LC-ωPBE-D3(BJ)/SMD//B3LYP-D4 run on the aqueous cleavage of the In-Sb bond of InCl2(H2O)-SbH2 (a cluster model of InSb) by HF, 3 further explicit waters, etchant at 1 mol/L, an alternative to the lowest path found, a path on which the metal first binds the new group (remark: this method missed its lab check; the vibrations don't confirm a saddle; the metal has fewer neighbors than in many solids, so may react far more easily than its film; the metal may hold too few waters; ωB97M-V's barriers on metals are below measured ones) finished: largest free energy barrier at 25 °C measured from the reactants or any preceding minimum = 96.5 kJ/mol